Within r²SCAN+rVV10, C<sub>17</sub>H<sub>12</sub>Br<sub>2</sub>N<sub>4</sub>O<sub>2</sub>S (space group #2) is found to have a N 2p electron count per atom (filled states) of 3.3, an occupied N 2p band center relative to the valence band maximum of -4.66 eV, a S 3p electron count per atom (filled states) of 3.8, an occupied S 3p band center relative to the valence band maximum of -3.76 eV, a Br 4p electron count per atom (filled states) of 5.0 and an occupied Br 4p band center relative to the valence band maximum of -2.18 eV.
Within r²SCAN, ZrSrSi<sub>2</sub>O<sub>7</sub> (space group #5) is found to have a bulk-to-shear modulus ratio of 2.19, a longitudinal wave speed c<sub>L</sub> of 7.47 km/s, a speed of sound (transverse waves) of 3.98 km/s, an average sound speed v<sub>avg</sub> of 4.45 km/s, a characteristic Debye temperature Θ of 564 K and a minimum lattice thermal conductivity of 1.6 W/m-K.
Within r²SCAN, layered perovskite strontium pyroniobate (space group #36) is found to have a linear pressure coefficient of E<sub>g</sub> of 7.8 meV/GPa, a computed dE_g/d ln V of -0.78 eV and a hydrostatic bulk modulus of 99.5 GPa.
Li<sub>2</sub>GeSe<sub>3</sub> (space group #9) was studied in r²SCAN, where its electron effective mass equals 0.57 m₀.